{"compound": "Al2LaLuO6", "space_group": "R3", "system": "+0.5% isotropic strain within the (0001) plane", "method": "optB88-vdW", "remark": "doubtful", "average electron effective mass [m0]": 1.46}
{"compound": "tetragonal perovskite barium titanate", "system": "in the PbTiO3 lattice", "method": "GLLB-SC", "average electron effective mass [m0]": 0.79, "experimental value": "unstrained BaTiO3 (P4mm): electron mass = 6.5 m_e"}
{"compound": "Ga5AlAs6", "space_group": "Cm", "method": "vdW-DF-cx", "average electron effective mass [m0]": 0.04}
{"compound": "GeSi4C5", "space_group": "R3m", "method": "PBE", "average electron effective mass [m0]": 0.38}
{"compound": "AsIn6P5", "space_group": "C222", "method": "r2SCAN", "average electron effective mass [m0]": 0.06}
{"compound": "AlLiNbO6Sb", "space_group": "Pm", "method": "PBEsol", "remark": "doubtful", "average electron effective mass [m0]": 1.89}
{"compound": "Sc3YB2N6", "space_group": "Cm", "system": "-3% biaxial strain in the (100) plane", "method": "r2SCAN+rVV10", "average electron effective mass [m0]": 1.07}
{"compound": "Al2GaP2Sb", "space_group": "Imm2", "method": "PBE+D3(BJ)", "average electron effective mass [m0]": 0.17}
{"compound": "AlN2Y", "space_group": "P3m1", "system": "-2.4% isotropic strain within the (0001) plane", "method": "PBE", "average electron effective mass [m0]": 0.34}
{"compound": "Ge2SeTe", "space_group": "Pmn21", "method": "r2SCAN", "average electron effective mass [m0]": 0.36}
{"compound": "Rb3Cl2Br", "space_group": "P-3m1", "method": "optB88-vdW", "average electron effective mass [m0]": 0.34}
{"compound": "Al2As4BGa", "space_group": "Cm", "method": "PBEsol", "remark": "doubtful: the gap is so narrow that the bands may be inverted", "average electron effective mass [m0]": 0.22}
{"compound": "Al2GaIn2N8Y3", "space_group": "Cm", "method": "LDA", "average electron effective mass [m0]": 0.48}
{"compound": "MgPbSeTe", "space_group": "R3m", "method": "PBEsol", "average electron effective mass [m0]": 0.31}
{"compound": "cubic lead titanate", "method": "vdW-DF-C09", "remark": "doubtful", "average electron effective mass [m0]": 0.65}
{"compound": "magnesium titanate (MgTiO3)", "space_group": "Cm", "method": "AM05", "remark": "doubtful", "average electron effective mass [m0]": 2.98}
{"compound": "AlS4V", "space_group": "I-4", "method": "PBEsol", "average electron effective mass [m0]": 0.78}
{"compound": "Al4As6GaIn", "space_group": "C222", "system": "+2.4% isotropic strain within the (001) plane", "method": "r2SCAN+D4", "remark": "doubtful: the result may have an error that comes from the set-up or the analysis", "average electron effective mass [m0]": 0.17}
{"compound": "Ge3N8Si3", "space_group": "P-6", "method": "r2SCAN", "average electron effective mass [m0]": 0.36}
{"compound": "Cd2S8SeTeZn8", "space_group": "Pm", "system": "[100] axis strained by +1.5%, remaining dimensions unchanged", "method": "PBEsol", "average electron effective mass [m0]": 0.13}
{"compound": "Ga4S2SeTe", "space_group": "P3m1", "method": "PBE+D3(BJ)", "average electron effective mass [m0]": 0.13}
{"compound": "AlBGaN3", "space_group": "P6_3mc", "method": "LDA", "average electron effective mass [m0]": 0.82}
{"compound": "LuO3Y", "space_group": "P3m1", "system": "-3% isotropic strain within the (0001) plane", "method": "LAK", "average electron effective mass [m0]": 0.60}
{"compound": "GeN2OSi", "space_group": "P2_1", "system": "+1.2% isotropic strain within the (001) plane", "method": "LDA", "average electron effective mass [m0]": 0.43}